Computed values

[r2SCAN+rVV10] In13GdSe21 [P3, #143] (remark: the magnetic order is undecided): net magnetic moment = 0.20 μB/atom
[optB86b-vdW] TaMoTe2S2 [P-3m1]: net magnetic moment = 0.00 μB/atom
[r²SCAN] Ni4Dy3Gd [Pm, #6] (remark: 4f moments left out; the magnetic order is undecided): net magnetic moment = 0.94 μB/atom
[r2SCAN+rVV10] Bi3O4I [Pna21, #33]: net magnetic moment = 0.00 μB/atom
[r²SCAN] AlZn3AsS3 [Pmn21, #31]: net magnetic moment = 0.00 μB/atom
[HSE06] YLa3O6 [R-3, #148]: net magnetic moment = 0.00 μB/atom
[r2SCAN+U+rVV10] MoSiO5 [Pnma, #62]: net magnetic moment = 0.00 μB/atom
[HSE06] nickel stannate (NiSnO3) [R-3, #148]: net magnetic moment = 0.00 μB/atom
[r²SCAN] Pd4Mg3P [P4/nmm, #129]: net magnetic moment = 0.00 μB/atom
[r2SCAN+rVV10] SnMgSe2 [Pnma, #62]: net magnetic moment = 0.00 μB/atom
[r²SCAN] Tl3O5Br [P21, #4]: net magnetic moment = 0.00 μB/atom
[r²SCAN] zirconia (ZrO2) [Pbca, #61]: net magnetic moment = 0.00 μB/atom
[PBEsol] Al10Ni16CsTe2 [P4/mmm, #123]: net magnetic moment = 0.00 μB/atom
[r²SCAN] La3Y3O14N2 [P-1, #2]: net magnetic moment = 0.00 μB/atom
[HSE06] Sn2GeO6 [Pbcn]: net magnetic moment = 0.00 μB/atom
[HSE06+D3] TlInO4H2 [P21/c, #14]: net magnetic moment = 0.00 μB/atom